Computed values

Task: estimate the r²SCAN result for the (112̄0) facet of Sc₂In₃Ti₆S₁₆ (space group R3m, rhombohedral).
Answer: surface energy γ 0.50 J m-2